rev-vdW-DF2 predicts that Cu in place of one Al atom 4.2 Å below the Al/Ru-terminated RuAl(110) surface has a height of Cu relative to the top atomic plane of the clean surface of -4.23 angstrom, a Cu displacement from the ideal lattice site of 0.01 angstrom, a shortest Cu–Ru distance of 2.57 angstrom, a shortest Cu–Al distance of 2.98 angstrom, a q_Bader(Cu) of 0.04 e and a maximum host-atom displacement of 0.02 angstrom.

ωB97M-V without VV10//ωB97X-D3(BJ) gives gaseous PI (name: phosphorus monoiodide) a μ of 0.04 D.

r2SCAN meta-GGA predicts that crystalline InGaZnO4 (R3m) at a substitutional S doping level of 3.1×10²¹/cm³ (O-site fraction 6.25%) (crystal with Ga and Zn in separate layers, periodic array of neutral dopants, site beside 1 Ga and 3 Zn, at the undoped r2SCAN lattice, site symmetry 3m, no spin-orbit coupling) (remark: not checked against measurements) has a calculated bandgap of the undoped material of 1.748 eV.

PBE0-D3(BJ)/SMD//B3LYP-D4 predicts that the aqueous cleavage of the Si-O bond of Si(OH)3-OSi(OH)3 (a cluster model of SiO2) by OH⁻ with N(CH3)4⁺ (3 further explicit waters, etchant at 1 mol/L, its parts already together, associative path) (remark: this method missed its lab check) has a relative Gibbs energy of the pre-reactive complex (25 °C, separated reactants as zero) of -41.2 kJ mol⁻¹, a free energy of TS1 with respect to the isolated reactants at 25 °C (Si–O formation with 2 H transfers) of 16.9 kJ mol⁻¹, a Gibbs free energy of the intermediate (adduct) relative to the separated reactants at 25 °C of -8.2 kJ mol⁻¹, a Gibbs energy of the Si–O cleavage transition state (TS2) at 25 °C measured from the reactants at infinite separation of 15.4 kJ mol⁻¹ and a Gibbs energy ΔG of the post-reactive complex relative to the reactants at infinite separation (25 °C) of -26.8 kJ mol⁻¹.

PW6B95-D3(BJ)//ωB97X-D3(BJ) predicts that the gas-phase reaction HN(CH3)2 + cyclo[OSiH2OSiH2OSiH2] → CH3N(CH3)SiH2OSiH2OSiH2OH (second reactant: a molecular model of a siloxane ring of three Si; surface modeled: silica) (remark: not checked against measurements) has an enthalpy change from reactants to products at 298 K of 19.0 kJ mol⁻¹.

PBEsol + non-self-consistent spin-orbit coupling on rescaled r2SCAN geometries predicts that a freestanding 1.09 nm thick membrane with (110) surface orientation, made of cubic iridium (Ir) (Fm-3m, no. 225) (thickness: 8 atomic layers, top-side adsorbate: ordered H at 9.5 atoms/nm², temperature: 300 K, transport direction: [001]) (remark: not checked against measurements) has a G_ball/W of 13.9 G₀/nm, a Sharvin conductance per unit cross section GSh/A of 0.993 ×10¹⁵ S/m², a ratio of ballistic conductance per cross-sectional area to that of the bulk of 0.510 and a conductivity relative to bulk at the same constant relaxation time of 0.222.

RPBE//rev-vdW-DF2 predicts that the reaction SiHCl* → SiH* + Cl* on Mo(110) (remark: the barrier may be far too high, as the path may not begin at the reactant's lowest pose) has an activation barrier relative to the adsorbed reactant of 0.64 eV.

LAK on r2SCAN geometries predicts that an O atom (bonded to 4 In at 2.11 to 2.36 Å) in amorphous In2O3 (pristine, quenched model 2) (remark: such values missed their lab check; a learned potential made the glass) has an oxygen-17 quadrupolar coupling C_Q of 3.61 MHz.

r2SCAN+SOC predicts that orthorhombic PtZrSi (Pnma, no. 62) (DFT-r2SCAN optimised structure, b0 < a0 < c0) (remark: its Fermi surface is small, so slight doping could change this greatly) has an average Fermi velocity of 3.06 ×10⁵ m/s.

transition-state theory on HSE06-D3(BJ)//r2SCAN+rVV10 predicts that the ligand transfer F* + SiCl4 → Cl* + SiFCl3, which hands Cl to a top Al atom (originally bonded to 2 O and 2 F) on a-Al2O3 with 7.2 F/nm² (surface unit cell of 1.11 nm²) (remark: r2SCAN+rVV10 missed its lab check on barriers; one patch of a glass that a learned potential made; the surface is metastable, as it has a lower form) has a log10 of the gas-surface reaction rate per open site in s⁻¹ at 1 Torr and 150 °C, gas phase as the initial state of -0.7, a log10 of the gas-surface reaction rate per open site in s⁻¹ at 1 Torr and 250 °C, gas phase as the initial state of -0.4, a log10 of the gas-surface reaction rate per open site in s⁻¹ at 1 Torr and 350 °C, gas phase as the initial state of -0.1, a lg(k/s⁻¹) at 150 °C, reactant already adsorbed of 3.0, a lg(k/s⁻¹) at 250 °C, reactant already adsorbed of 4.7 and a lg(k/s⁻¹) at 350 °C, reactant already adsorbed of 5.8.

RPBE on rescaled rev-vdW-DF2 geometries gives out-diffusion of oxygen at the (100) face of copper (1.7 O atoms/nm², from the lowest-energy site at a depth of 2.15–4.3 Å to the lowest-energy site within 2.15 Å below the surface) an overall ΔE‡ (no ZPE correction) of 0.55 eV.

LAK on r2SCAN geometries predicts that an In atom (bonded to 5 O; 2.67 Å from the defect) at interstitial H (charge +1; as a hydroxyl; nearest metals Zn at 2.5 Å, In at 2.7 Å, In at 2.7 Å, In at 2.7 Å and Zn at 2.9 Å) in a-InGaZnO (In:Ga:Zn = 2:1:3) (remark: such values missed their lab check, which had only other elements; a learned potential made the glass; includes a lasting rearrangement of the glass) has a ¹¹⁵In quadrupole coupling C_Q (eQV_zz/h) of -289 MHz.